We ran hybrid DFT (HSE06) on Pt substituting for Mo in free-standing monolayer 2H-MoSe$_{2}$ (remark: the spin is unsure; may be a broken-symmetry spin state; such sites, shapes and spins missed their lab check) and found that its total magnetic moment (spin only) in charge state 0 is 0.0 μ_B. We ran DFT (r2SCAN) on the N-on-O substitution in a metal-insulator-metal stack (monoclinic HfO$_{2}$(010), Mo(110) electrodes, 5.6 added O/nm²) (in m-HfO$_{2}$, 4.5 Å from the outermost atomic plane of the electrode at interface 1, coordinated by 3 Hf, 9.4×10¹³ cm⁻²) (remark: one site in one model) and found that its defect-to-electrode electron transfer (Bader charge analysis) is -0.36, its atoms-in-molecules (AIM) net charge on the nitrogen atom is -1.68 e and its nearest-neighbour distance of the N atom (N–Hf) is 2.03 Å.